Computed values

amorphous SiO2 with 4.1 OH per nm², reaction (O)2AlCl* + H2O → (O)2Al(OH)* + HCl (co-reactant's ligand exchange; following O-H* + AlCl3 → O-AlCl2* + HCl and then O-H* + O-AlCl2* → (O)2AlCl* + HCl; the grafted Al is bonded to two O and one OH of the surface), 1.45 nm² cell | r²SCAN+rVV10 (remark: one patch of a glass that a learned potential made) | length of the new Al-O bond in the product: 1.69 Å | length of the new H-O bond in the product: 0.97 Å
uncovered (10-10) face of ZnO in the wurtzite structure, reaction AlMe3 → AlMe2* + Me* (dissociative adsorption), 1.34 nm² supercell | r²SCAN+rVV10 | length of the new Al-O bond in the product: 1.94 Å | length of the new C-Zn bond in the product: 1.94 Å
hydroxylated beta-Ga2O3 (010) surface with 5.8 terminal and 5.8 bridging OH groups per square nanometre, reaction O-H* + AlCl3 → O-AlCl2* + HCl (first ligand exchange), 1.37 nm² supercell | r²SCAN+rVV10 | length of the new Al-O bond in the product: 1.73 Å